Calculated properties

aluminum nitride, Ta_Al, charge +2, atom: N with 1 Ta at 1.94 Å and 3 Al at 1.94 to 1.96 Å, 1.9 Å from the defect; r2SCAN ΔSCF (remark: such values missed their lab check); N 1s core-level shift (CLS) referenced to the ideal bulk crystal 1.74 eV; initial-state N 1s binding-energy shift with respect to the pristine crystal 2.05 eV; final-state contribution to the N 1s core-level shift relative to the perfect crystal -0.31 eV
β-Si3N4(0001) with 6.0 NH2 and 6.0 NH per nm², N atom (in H4HfN2; bonded to 2 H and Hf; one of 2 alike) of the adsorbed product of the step N-H* + N-Hf(NH2)3* → (N)2Hf(NH2)2* + NH3 (earlier: HfCl4 binds at N-H and loses Cl as HCl, then NH3 replaces the grafted group's Cl with NH2, releasing HCl (three times)), coverage 0.67 per nm²; PBEsol ΔSCF on r2SCAN+rVV10 geometries (remark: not checked against measurements; the product may have lower forms); E_B(N 1s) − E_B(N 1s of N bonded to 3 H in gas-phase NH3) -4.07 eV